{"compound": "HgSnBiSb", "space_group": "P-3m1, #164", "method": "r2SCAN", "theoretical density [g/cm3]": 7.70, "energy relative to competing phases [meV atom⁻¹]": 63, "cohesive energy per atom [eV/atom]": 2.08, "N(E_F) [per eV per atom]": 0.20}
{"compound": "silicon tetrachloride (SiCl4)", "space_group": "I41/amd, #141", "method": "LDA", "TDDFT absorption depth at 30.4 nm [nm]": 373.2, "TDDFT absorption depth at 58.4 nm [nm]": 12.0, "TDDFT reflectance at 30.4 nm [%]": 0.26, "TDDFT reflectance at 58.4 nm [%]": 8.1, "absorption length ratio L_abs(30.4 nm)/L_abs(58.4 nm)": 31.1}
{"compound": "BaSiH", "space_group": "Cmcm, #63", "method": "r2SCAN", "cell volume per atom [Å³/atom]": 23.9}
{"compound": "CaBeC", "space_group": "Pnma, #62", "method": "r2SCAN", "electronic part of the relative permittivity (ε_el)": 9.73}